Computed values

Crystal  System  Method  Remark  Harmonic wavenumber [cm-1]  Harmonic frequency of the deuterated isotopologue (D replacing H) [cm-1]
otherwise H-covered Si(110)  band of the wag of SiH2 bonded to Ge and Si (one mode per cell) at the reacting site after the step Si2H6(g) → Si2H5* + H* (at two bonded surface atoms (bare Si and bare Ge)), 1.3 nm² cell  r2SCAN+rVV10  the product may have lower forms  723  548